Calculated properties

optB88-vdW//rev-vdW-DF2 predicts that the H-transfer step from adsorbed CNH to the Mo(111) surface, CNH* → CN* + H* (remark: the same calculation in rev-vdW-DF2 missed its lab check) has a forward activation barrier from the adsorbed reactant of 0.94 eV.

rev-vdW-DF2 predicts that the reaction BH3* → BH2* + H* on Ru(0001) precovered with 5.9 Cl per nm² (1.02 nm² cell) (remark: this method missed its lab check on clean surfaces' barriers) has a forward activation barrier from the adsorbed reactant of 0.22 eV, a reverse activation energy relative to the separately adsorbed products of 0.48 eV and a ΔΔE_TS (covered − clean, each vs. gas phase) of 0.70 eV.